1. GeSc2Se2Te2 (space group R3m): LDA electronic density of states near the Fermi level (within about 0.2 eV) 0.246 states/eV per atom
2. AlBNSb (space group P3m1), at 5 GPa: PBE electronic density of states near the Fermi level (within about 0.2 eV) 0.097 states/eV per atom
3. AgCu2Sb (space group F-43m), at 2 GPa: SCAN electronic density of states near the Fermi level (within about 0.2 eV) 0.282 states/eV per atom, average Fermi velocity 6.283 10⁵ m/s
4. HfTaGa4 (space group Pmmm): PBE electronic density of states near the Fermi level (within about 0.2 eV) 0.420 states/eV per atom
5. InSbSeTe2 (space group Imm2): PBEsol electronic density of states near the Fermi level (within about 0.2 eV) 0.468 states/eV per atom
6. Rh4PbAs (space group R-3m): LDA electronic density of states near the Fermi level (within about 0.2 eV) 0.633 states/eV per atom
7. TaGaP (space group P-62m), +0.5% uniaxial strain along [0001]: r2SCAN electronic density of states near the Fermi level (within about 0.2 eV) 0.433 states/eV per atom
8. Cu3CdS4 (space group P3m1): LAK electronic density of states near the Fermi level (within about 0.2 eV) 0.659 states/eV per atom
9. LiNaTe2 (space group P6_3/mmc), biaxially strained by +1.5% in the (0001) plane, cell otherwise fixed: PBEsol+D3(BJ) (remark: doubtful) electronic density of states near the Fermi level (within about 0.2 eV) 0.051 states/eV per atom
10. MoNbS4 (space group R3m), +1.6% [1-100] uniaxial strain: LDA electronic density of states near the Fermi level (within about 0.2 eV) 0.420 states/eV per atom, energy relative to the unstrained structure 2.703 meV per atom, uniaxial stress σ (positive in tension) 3.060 GPa
11. ZrNbCN (space group R3m), in the HfZrCN lattice: revTPSS electronic density of states near the Fermi level (within about 0.2 eV) 0.355 states/eV per atom, average Fermi velocity 6.252 10⁵ m/s
12. Ge2Pb3C3Sn2 (space group P3m1): PBE electronic density of states near the Fermi level (within about 0.2 eV) 0.467 states/eV per atom
13. C15 Ir2Y, biaxially strained by -1.5% in the (001) plane, cell otherwise fixed: PBEsol electronic density of states near the Fermi level (within about 0.2 eV) 0.585 states/eV per atom, energy relative to the unstrained structure 12.47 meV per atom, ⟨σ_∥⟩ (tension positive) -7.925 GPa
14. MoTaSe3Te (space group P3m1): SCAN electronic density of states near the Fermi level (within about 0.2 eV) 0.610 states/eV per atom
15. SnCdSb2 (space group R3m), biaxially strained by -4.5% in the (0001) plane, cell otherwise fixed: PBE electronic density of states near the Fermi level (within about 0.2 eV) 0.222 states/eV per atom, average Fermi velocity 5.223 10⁵ m/s, energy relative to the unstrained structure 46.16 meV per atom, ⟨σ_∥⟩ (tension positive) -4.890 GPa
16. BiRuO3 (space group R3m): revPBE electronic density of states near the Fermi level (within about 0.2 eV) 0.528 states/eV per atom, maximum atom-resolved spin moment 0.483 Bohr magnetons
17. HfTiCN (space group P4/mmm), biaxially strained by +1.5% in the (001) plane, cell otherwise fixed: optB88-vdW electronic density of states near the Fermi level (within about 0.2 eV) 0.302 states/eV per atom, average Fermi velocity 6.501 10⁵ m/s, energy relative to the unstrained structure 10.42 meV per atom, ⟨σ_∥⟩ (tension positive) 9.669 GPa
18. Cr3Si-type PtMo3, -2.4% [111] uniaxial strain: TPSS electronic density of states near the Fermi level (within about 0.2 eV) 0.965 states/eV per atom
19. PtNbSe4 (space group P2/m), in the NbPtS4 lattice: PBE electronic density of states near the Fermi level (within about 0.2 eV) 0.693 states/eV per atom
20. Ni2AsBi (space group P-6m2), (0001) plane strained biaxially by +1.5%: PBE electronic density of states near the Fermi level (within about 0.2 eV) 0.662 states/eV per atom, average Fermi velocity 5.238 10⁵ m/s
21. SnInNi2 (space group Fm-3m), (001) plane strained biaxially by -2%: PBE electronic density of states near the Fermi level (within about 0.2 eV) 0.336 states/eV per atom, average Fermi velocity 7.664 10⁵ m/s, energy relative to the unstrained structure 5.162 meV per atom
22. Au: PBE+SOC electronic density of states near the Fermi level (within about 0.2 eV) 0.313 states/eV per atom, average Fermi velocity 12.43 10⁵ m/s
23. LaO (space group Fm-3m), in the SmO lattice: LDA electronic density of states near the Fermi level (within about 0.2 eV) 0.450 states/eV per atom, average Fermi velocity 7.563 10⁵ m/s
24. MgOsYLa (space group F-43m): r2SCAN electronic density of states near the Fermi level (within about 0.2 eV) 0.666 states/eV per atom, average Fermi velocity 4.658 10⁵ m/s